First-principles data

bare TiN(100) slab, Mo(CO)6 adsorbed on a full inhibitor layer of benzenethiol (bound by PhSH → C6H5S* + ½ H2; 2.8 per nm²), lateral cell area: 1.78 nm² | r²SCAN+rVV10 (remark: its electronic state is in doubt) | minimum O(molecule)–H(inhibitor) distance: 2.60 Å | vertical distance of the precursor's Mo above the undisturbed layer's highest heavy atom: 1.2 Å | net Bader charge of the adsorbed molecule: -0.04 e
a-SiO2 slab with 4.1 surface OH per nm², reaction O-H* + Ru(EtCp)(NC4H4) → O-Ru(EtCp)* + pyrrole (Ru(EtCp)(NC4H4) = (ethylcyclopentadienyl)(pyrrolyl)ruthenium) at a full inhibitor layer of (dimethylamino)trimethylsilane (bound by SiMe3(NMe2) + H* → SiC3H9* + C2H7N; 2.8 per nm²), less one molecule per cell,, lateral cell area: 1.45 nm² | HSE06-D3(BJ)//r²SCAN+rVV10 (remark: not checked against measurements; from a constrained structure, not a true saddle; one patch of a glass that a learned potential made; the slab has a lower form; the top may be a constrained point on the way into the layer) | transition-state energy referenced to the reactants at infinite separation: 0.50 eV | activation barrier relative to the adsorbed state: 1.28 eV | shift of the transition-state energy by the inhibitor, inhibited less uninhibited surface, each at its best site: 0.90 eV
a-HfO2 slab with 6.7 surface OH per nm², reaction O-H* + Y(MeCp)3 → O-Y(MeCp)2* + MeCpH (Y(MeCp)3 = tris(methylcyclopentadienyl)yttrium) at a full inhibitor layer of butanethiol (bound by BuSH + OH* → C4H9S* + H2O; 3.3 per nm²), less one molecule per cell,, lateral cell area: 1.19 nm² | ωB97M-V//r²SCAN+rVV10 (remark: not checked against measurements; an unconfirmed saddle; one patch of a glass that a learned potential made) | transition-state energy referenced to the reactants at infinite separation: -0.64 eV | activation barrier relative to the adsorbed state: 0.99 eV | shift of the transition-state energy by the inhibitor, inhibited less uninhibited surface, each at its best site: 0.10 eV
bare W(110), reaction C4H11Si* → C4H9* + H2Si* at a full inhibitor layer of butylsilane (bound by SiH3(nBu) → SiC4H11* + ½ H2; 4.7 per nm²), 1.48 nm² cell | optB88-vdW//r²SCAN+rVV10 (remark: r2SCAN+rVV10 missed its lab check on layers' densities and losses; the products may lie far above their lowest places) | reaction energy to the adsorbed products: 1.59 eV
amorphous WO3 slab with a surface OH density of 4.1 per nm², modeling the native oxide on tungsten, H2O adsorbed on a full inhibitor layer of ethanol (bound by EtOH + OH* → C2H5O* + H2O; 3.4 per nm²), supercell area 1.46 nm², p_gas = 10 Pa | transition-state theory on rev-vdW-DF2//r²SCAN+rVV10 (remark: r2SCAN+rVV10 missed its lab check on layers' densities and losses; one patch of a glass that a learned potential made) | common logarithm of the fraction of sites occupied by the intact molecule at equilibrium at 250 °C, disregarding reactions: -7.9
clean ruthenium (0001) surface, RuO4 adsorbed on a full inhibitor layer of HCOOH (bound by HCOOH → CHO2* + ½ H2; 7.6 per nm²), lateral cell area: 1.57 nm² | transition-state theory on r²SCAN+rVV10 (remark: not checked against measurements; with estimated vibrations) | log10(A_des / s⁻¹) for molecular desorption at 250 °C: 17.7
clean copper (111) surface, reaction TiI4 → TiI3* + I* at a full inhibitor layer of butanethiol (bound by BuSH → C4H9S* + ½ H2; 6.1 per nm²), supercell area 1.48 nm², p_gas = 10 Pa | transition-state theory on r²SCAN+rVV10 (remark: not checked against measurements; a surface atom is drawn up, over an unknown barrier; from a constrained structure, not a true saddle; its electronic state is in doubt; the final products' energy is unknown; with estimated vibrations) | log10 of net reaction events per site per second at 250 °C, disregarding competing reactions: -21.7 | log10 of net reaction events per site per second at 400 °C, disregarding competing reactions: -17.0 | log10 of net reaction events per site per second at 550 °C, disregarding competing reactions: -14.0
wurtzite CoO(0001) with 5.7 bridging OH per nm² (a model of native cobalt oxide), MoO2Cl2 adsorbed on a full inhibitor layer of 3-hexyne (bound by hexyne + H* → C6H11*; 2.8 per nm²), less one molecule per cell,, supercell area 1.40 nm², p_gas = 10 Pa | transition-state theory on HSE06-D3(BJ)//r²SCAN+rVV10 (remark: not checked against measurements; with estimated vibrations) | common logarithm of the fraction of sites occupied by the intact molecule at equilibrium at 400 °C, disregarding reactions: 0.0